Calculated properties

Crystal & System & Theory & Remark & Result \\
\hline
methylated a-SiO2 slab modeling SiOCH, bearing 2.8 Si-CH3 groups and 1.4 OH groups per nm² & reaction EtSH → SEt* + H* (by S-H scission, opening one of the surface's Si-O bonds; EtSH = ethanethiol), surface cell area 1.45 nm² & ωB97M-V//r²SCAN+rVV10 & r2SCAN+rVV10 missed its lab check on barriers; one patch of a glass that a learned potential made; the slab may have a lower form & activation barrier (from the adsorbed state) 1.65 eV; transition-state energy (relative to the separated reactants) 1.01 eV \\
(2×1) Si(100) with one fluorine atom chemisorbed on each atom of the surface dimers & etch step (*O)(*Si)(*SiF)SiF + HF(g) → (*O)(*Si)SiF2 + *SiHF (HF breaking the Si-Si dimer bond; O inserted in one of its back bonds), cell area 1.18 nm² & HSE06-D3(BJ)//r²SCAN+rVV10 with a ωB97M-V cluster correction & r2SCAN+rVV10 missed its lab check on barriers & activation barrier (from the adsorbed state) 1.67 eV; transition-state energy (relative to the separated reactants) 1.35 eV; reverse barrier 3.36 eV \\